Simulation summary

HSE06 on r²SCAN geometries run on amorphous In2O3, O atom (bonded to 4 In at 2.12 to 2.28 Å) (the lower in coupling of 2 such), defect-free, quenched sample 7 (remark: such values missed their lab check; a learned potential made the glass) finished: quadrupole coupling C_Q of ¹⁷O = 1.62 MHz
RPBE//rev-vdW-DF2 run on Cu(P(CH3)3)(acac) adsorbed on Al-terminated θ-CuAl2(001) precovered with 15.9 Al per nm², 1.83 nm² cell, acac: acetylacetonate (remark: the same calculation in rev-vdW-DF2 missed its lab check on clean surfaces; an adsorbed state may be short-lived; a bond is so stretched that an adsorbate may be little more than its pieces; the clean surface was searched harder than the layer; it binds differently on the clean surface) finished: change in adsorption energy from the clean surface (positive if weaker) = 1.01 eV
HSE06-D3(BJ)//r²SCAN+rVV10 run on bare monoclinic HfO2(-111), reaction MoF6 → MoF5* + F* (dissociative adsorption), 1.31 nm² cell (remark: not checked against measurements) finished: adsorption energy before reaction (negative if bound) = -2.64 eV
HSE06 on r²SCAN geometries run on indium zinc oxide (amorphous, 1 In per 5 Zn), Zn atom (bonded to 4 O at 1.94 to 2.03 Å), defect-free, quenched sample 3 (remark: such values missed their lab check; a learned potential made the glass) finished: quadrupole coupling C_Q of ⁶⁷Zn = 11.1 MHz
r²SCAN+rVV10 on r²SCAN geometries run on reconstructed β-Si3N4(0001) surface, free of adsorbates, recoil ejection of Si from the surface, kick 50° from the outward normal at a random open azimuth to the Si atom, which has 3 Si-N bonds to the surface and lies 0.66 Å below the highest atom, 1.50 nm² cell at 0 K (remark: not checked against measurements) finished: frozen-atom removal energy (to take neutral Si far away with every atom frozen) = 13.30 eV
RPBE//r²SCAN+rVV10 run on hydroxylated α-Al2O3(0001) with 15.3 bridging OH/nm², reaction O-H* + Mn(iPr-amd)2 → O-Mn(iPr-amd)* + HiPr-amd (first ligand exchange; iPr-amd = N,N'-diisopropylacetamidinato), 1.37 nm² cell (remark: r2SCAN+rVV10 missed its lab check on barriers; crowded by its periodic images) finished: activation barrier (from the adsorbed state) = 0.41 eV, transition-state energy (relative to the separated reactants) = 2.49 eV, reverse barrier (from the adsorbed products) = 0.11 eV
r²SCAN run on indium zinc oxide (amorphous, 1 In per 2 Zn), Zn atom (bonded to 4 O at 1.91 to 2.01 Å), defect-free, quenched sample 5 (remark: such values missed their lab check; a learned potential made the glass) finished: quadrupole coupling C_Q of ⁶⁷Zn = -18.6 MHz, field-gradient asymmetry η = 0.27
optB88-vdW//rev-vdW-DF2 run on splitting of surface-bound HCOOH into surface-bound HCOO and H on the molybdenum (110) surface already carrying 2.3 ethylcyclopentadienyl ligands per square nanometer, 1.75 nm² cell (remark: the same calculation in rev-vdW-DF2 missed its lab check on clean surfaces' barriers; any barrier to entering the layer is left out) finished: energy of the transition state relative to the gas-phase reactant = -1.09 eV
r²SCAN on r²SCAN+rVV10 geometries run on α-quartz SiO2(10-10) bearing 7.6 vicinal Si-OH per nm², B atom (bonded to 3 Cl, and to O of the surface) of intact adsorbed BCl3, coverage 0.76 per nm² finished: Bader charge of B (ground state) = 2.13 e, Bader charge of B (with the core hole, counting its charge) = 0.88 e, adsorbate's gain of Bader electrons with the core hole (which overstates the charge transfer) = 0.36
r²SCAN molecular dynamics run on initially bare Al(111), then modified (added F: 14.5 per nm²), recoil ejection of AlF from the surface, kick along the outward normal to the group AlF as a whole, which has 1 Al-Al and 4 Al-F bonds to the surface and whose Al lies 1.46 Å below the highest atom, 0.83 nm² cell at 0 K (remark: not checked against measurements) finished: outward kinetic energy left to the AlF2 once it has escaped (estimated after a recoil of 8.315 eV) = 0.08 eV, outward kinetic energy left to the AlF2 once it has escaped (estimated after a recoil of 9.903 eV) = 1.59 eV, outward kinetic energy left to the AlF2 once it has escaped (estimated after a recoil of 11.68 eV) = 2.47 eV
LAK on r²SCAN geometries run on amorphous indium gallium zinc oxide with an atomic ratio of In:Ga:Zn = 1:1:2, In atom (bonded to 5 O; 2.82 Å from the defect) at two interstitial H from a split H2 (charge 0; as one H on metal and a hydroxyl; the metals nearest to either H are Zn at 1.6 Å, Zn at 2.5 Å, In at 2.6 Å, In at 2.6 Å and In at 2.8 Å) (remark: such values missed their lab check, which had only other elements; a learned potential made the glass) finished: quadrupole coupling C_Q of ¹¹⁵In = -140 MHz
harmonic transition-state theory on RPBE//rev-vdW-DF2 run on surface reaction Hf(NH)F2* + H* ⟶ Hf(NH)F* + HF* on the Hf/N-terminated HfN(100) slab (remark: freeing the products takes more than this barrier; a lower minimum lies just before the saddle; a reactant or product has no intact minimum) finished: log10 of the forward rate constant in s⁻¹ (200 °C, per site at unit coverages) = -15.9, log10 of the forward rate constant in s⁻¹ (300 °C, per site at unit coverages) = -10.8, log10 of the forward rate constant in s⁻¹ (400 °C, per site at unit coverages) = -7.2
r²SCAN + Landauer transport run on Mn substituting for Si at the (101) twin boundary in MnP-type NiSi, 0.99 solute atoms per nm² (remark: this method missed its lab check on pure metals' clean boundaries; a lower structure may exist; what a magnetic solute adds depends strongly on the functional; may not be converged) finished: specific resistance of one spin channel alone (spin up) = 4.08 fΩ m², specific resistance of one spin channel alone (spin down) = 4.34 fΩ m²
HSE06 at r²SCAN's lattice run on zinc-blende GaP (F-43m, no. 216), H interstitial paired with the H interstitial, charge 0, D2d symmetry, local vibrational mode: the 3rd highest of 3, mainly a rattling of the whole H2 molecule finished: harmonic wavenumber (64-site cell, one k-point) = 671 cm-1
r²SCAN run on amorphous indium gallium zinc oxide with an atomic ratio of In:Ga:Zn = 1:4:1, H atom (neighbours Ga at 1.60 Å (which has 3 O), Ga at 2.07 Å (3 O); nearest O at 2.62 and 2.81 Å) at an O vacancy holding one H (charge 0; as H on metal; the missing O was bonded to 2 Ga and 1 Zn; nearest metals Ga at 1.8 Å, Ga at 1.9 Å, Zn at 2.1 Å, Zn at 3.5 Å and In at 3.7 Å) (remark: a learned potential made the glass; it may ionize in a larger cell; this form is never the stable one in HSE06) finished: net s spin on the atom (in its PAW sphere) = -0.005 electrons
transition-state theory on RPBE//r²SCAN+rVV10 run on Si(110), with one H on each top Si atom, etch step (*Si)(*SiH)2SiI + HI(g) → (*SiH)2SiI2 + *SiH (HI breaking the Si-Si back bond), 1.25 nm² cell (remark: r2SCAN+rVV10 missed its lab check on barriers) finished: log10 of the rate of crossing the barrier in s⁻¹ (from the gas at 1 Torr, per free site, 25 °C) = -41.8, log10 of the rate of crossing the barrier in s⁻¹ (from the gas at 1 Torr, per free site, 250 °C) = -22.5, log10 of the rate of crossing the barrier in s⁻¹ (from the gas at 1 Torr, per free site, 600 °C) = -12.1
r²SCAN+rVV10 run on fluorinated rutile GeO2(110) with 5.6 terminal and 5.6 bridging F per nm², etch step *GeF + HCl(g) → *GeF-Cl + H (on 1 O) (HCl splitting its H-Cl bond), 1.07 nm² cell (remark: sensitive to the slab's thickness) finished: highest occupied level of the slab (before the step, relative to vacuum) = -9.76 eV, lowest unoccupied level of the slab (before the step, relative to vacuum) = -7.01 eV
HSE06 on r²SCAN geometries run on amorphous Ga-Zn oxide (Ga:Zn = 1:2), O atom (bonded to 1 Ga and 2 Zn; 3.85 Å from the defect) at an O vacancy (charge +2; the missing O was bonded to 3 Zn; nearest metals Zn at 2.1 Å, Zn at 2.7 Å, Zn at 2.7 Å, Ga at 3.2 Å and Zn at 3.3 Å) (remark: such values missed their lab check; a learned potential made the glass; includes a lasting rearrangement of the glass) finished: quadrupole coupling C_Q of ¹⁷O = 3.61 MHz
PBEsol on HSE06 geometries run on rutile TiO2 (P42/mnm), Ta on Ti's site, charge 0, spin 1/2, about C2v symmetry, nucleus: Ti with 6 O at 2.00 to 2.03 Å, with the most spin (remark: hardly checked against measurements for such a metal; the defect's images may have set the spin's place; the orbital term is left out, and may be large) finished: axial ⁴⁷Ti hyperfine coupling b (A∥ = a + 2b) = 6.23 MHz
r²SCAN ΔSCF on r²SCAN+rVV10 geometries run on GaN(0001), with OH on three in four of the top Ga atoms and H2O on the rest, O atom (in C5HF6O2, which has no bond to the surface; bonded to C; accepting 2 H bonds from O; one of 2 alike) of reacted hexafluoroacetylacetone (enol) (split into C5HF6O2 (with no bond to the surface) and H (on O)), coverage 0.95 per nm² (remark: its lab check passed, but had no case like this; the slab has an unscreened polarization field; the surface is metastable, as it has a lower form; the slab's own field lowers the top's lines by roughly 0.2 eV against the substrate's; other products may be lower) finished: core-level O 1s binding energy (from the vacuum level of the adsorbate-free surface, calibrated to one measured line) = 536.45 eV
harmonic transition-state theory on rev-vdW-DF2 run on reaction Ir(C2H4)2(acac)* → Ir(C2H4)(acac)* + C2H4* on Ir(111) precovered with 5.6 NH per nm², 1.61 nm² cell, acac: acetylacetonate (remark: this method missed its lab check on clean surfaces' barriers; the layer has a lower arrangement that the search missed; the layer rearranges into a higher form than its reference, and a lower one may exist; the search may have missed a lower arrangement of the layer; any barrier to entering the layer is left out; may be too fast, as any rise to the separated fragments isn't counted) finished: log10 of the reaction probability per collision from the gas (300 °C, if the layer doesn't block it) = -3.2
r²SCAN run on Au_Si associated with H near the HfO2/SiO2/Si0.75Ge0.25(001) interface, Si0.75Ge0.25 strained to Si, 3.0 Å into the Si0.75Ge0.25 from interface 1, the upper (001) face of Si0.75Ge0.25 against SiO2 (remark: one site in one model; not checked against measurements) finished: binding energy (positive if bound) relative to interstitial H 6.6 Å into the Si0.75Ge0.25 (Fermi level at the VBM of Si0.75Ge0.25) = 1.07 eV, binding energy (positive if bound) relative to interstitial H 6.6 Å into the Si0.75Ge0.25 (Fermi level at mid-gap of Si0.75Ge0.25) = 1.18 eV, binding energy (positive if bound) relative to interstitial H 6.6 Å into the Si0.75Ge0.25 (Fermi level at the CBM of Si0.75Ge0.25) = 0.82 eV
DFT-LDA run on perovskite-structured GdScO3, (111) film at -2% biaxial strain, space group P21/c, pseudocubic axes a ≤ b ≤ c (remark: the same calculation in r2SCAN+rVV10 missed its lab check; r2SCAN+rVV10 missed a lab check of how strain shifts anatase's soft mode) finished: soft-mode frequency along a = 136 cm-1, soft-mode frequency along b = 177 cm-1, soft-mode frequency along c = 177 cm-1, soft-mode share of the ionic permittivity along a = 0.60, soft-mode share of the ionic permittivity along b = 0.25, soft-mode share of the ionic permittivity along c = 0.25
r²SCAN run on antipolar o-ZrO2 (Pbca), clamped to the polar phase's (101) plane at 0% biaxial strain, in its own lowest orientation (remark: not checked against measurements) finished: shortest edge of the pseudocubic cell = 5.072 Å, middle edge of the pseudocubic cell = 5.096 Å, longest edge of the pseudocubic cell = 5.265 Å
G0W0@ωB97X-D3(BJ)//ωB97X-D3(BJ) run on gaseous CH2FCl, name: chlorofluoromethane finished: binding energy of occupied level 1 (counted from the highest, with levels of like energy grouped) = 11.9 eV, binding energy of occupied level 2 (counted from the highest, with levels of like energy grouped) = 12.3 eV, binding energy of occupied level 3 (counted from the highest, with levels of like energy grouped) = 14.0 eV, binding energy of occupied level 4 (counted from the highest, with levels of like energy grouped) = 14.5 eV, binding energy of occupied level 5 (counted from the highest, with levels of like energy grouped) = 17.2 eV, binding energy of occupied level 6 (counted from the highest, with levels of like energy grouped) = 18.3 eV
TASK run on interstitial In near the interface of amorphous Al2O3 on amorphous InGa3Zn2O8, 1.0 Å into the amorphous Al2O3 from interface 1, bonded to 4 O at charge +3 (remark: one site in one model; shallow levels aren't counted; includes a wider rearrangement of the stack; the defect moves or rebonds away from this site) finished: stable charge across the gap of amorphous InGa3Zn2O8 = 3 e
GGA-PBEsol run on bare rutile SnO2(110), band of the symmetric Hf-O stretch of O bonded to Hf and two Sn (mixed with the skeletal bend at Sn bonded to six O; one mode per cell) at the reacting site after the step HfCl4 → HfCl3* + Cl*, 1.3 nm² cell (remark: not checked against measurements; the product may have lower forms) finished: infrared intensity (per cell, field normal to the surface) = 63 km/mol
RPBE on r²SCAN geometries run on RuTi (Pm-3m), Zr migration by the vacancy mechanism, starting from Zr on Ru's site and a vacancy of Ru, whose lowest pair has Zr moved to Ti's site (remark: not checked against measurements; a structure wasn't relaxed in its final electronic state; may not be converged with the cell's size; the host rearranges differently round the pair and the lone vacancy) finished: solute-vacancy binding energy (positive if they attract) = 0.65 eV
LAK on r²SCAN geometries run on gallium zinc oxide (amorphous, 2 Ga per 1 Zn), Ga atom (bonded to 4 O; 3.88 Å from the defect) at interstitial H (charge -1; as a hydroxyl; nearest metals Ga at 2.4 Å, Zn at 2.6 Å, Zn at 2.7 Å, Zn at 3.1 Å and Ga at 3.2 Å) (remark: such values missed their lab check; a learned potential made the glass; metals trap two of the electrons) finished: quadrupole coupling C_Q of ⁷¹Ga = -7.2 MHz
HSE run on vacant Ga site near the interface of pseudomorphic Al0.25Ga0.75N on GaN(0001), 6.2 Å into the GaN from interface 1, the Ga face, (0001), of GaN against Al0.25Ga0.75N, at a site bonded to 4 N (remark: one site in one model; the defect moves or rebonds away from this site; this method missed its lab check; includes rebonding) finished: vertical level above valence band of GaN (charge +4 to +3) = 0.79 eV, relaxation energy after the vertical transition (charge +4 to +3) = 0.69 eV, mass-weighted displacement ΔQ between the charge states (+4/+3) = 15.0 amu^½ Å
LAK with a full core hole on r²SCAN geometries run on InGaZnO4 in a low-density amorphous state at 5.53 g/cm³, O atom (neighbours Ga at 1.84 Å (which has 4 O), In at 2.10 Å (4 O), In at 2.14 Å (4 O); 3.48 Å from the defect) at an O vacancy (charge 0; the missing O was bonded to 3 In and 1 Zn; nearest metals In at 1.7 Å, Zn at 2.0 Å, In at 2.5 Å, In at 2.9 Å and In at 2.9 Å) (remark: such values missed their lab check; a learned potential made the glass) finished: shift of the onset of the O K-edge absorption (relative to the same atom without the defect) = -0.10 eV, shift of the centroid of the O K-edge absorption (relative to the same atom without the defect) = 0.08 eV
PBE0-D3(BJ) on r²SCAN+rVV10 geometries run on a-Ga2O3, reaction Ga-O + H2 → Ga-H + H-O of one molecule with one Ga-O bond, at one 1.92 Å bond picked as typical, with the attacked Ga bonded to 5 O, and the leaving O to 3 Ga at angles of 113° and 115° to the bond (remark: barely checked against measurements; a learned potential made the glass; probably about 0.2 eV too low, to judge by coupled cluster on molecules; the search is unsure in glasses with a metal; reducing the cations instead may be far more favourable; a higher saddle may lie on the way) finished: transition-state energy (relative to the free gas and the empty glass) = 2.15 eV, activation barrier (from the molecule's lowest state beside the bond) = 1.55 eV